Computed values

- thermal atomic layer deposition of iridium on Ir(100) with iridium acetylacetonate (Ir(acac)3) followed by O<sub>3</sub> and then H<sub>2</sub>, doses: 10 Pa for 2 s then 100 Pa for 10 s then 100 Pa for 10 s, with 5 s purges, acac: acetylacetonate: a mean-field microkinetic model on optB88-vdW//rev-vdW-DF2 (worse than guessing on published processes) (remark: this model missed its lab check; the model has no sink for the precursor's carbon, so any that stays limits growth; saturation is unsure, as dense layers rebuild the surface; etching; that may be false, as this functional puts deposition too far uphill; the outcome rests on a by-product's vapour pressure, which is very unsure; etching may be this functional's error) net per-cycle Ir growth at 400 °C -1.5 atoms/nm²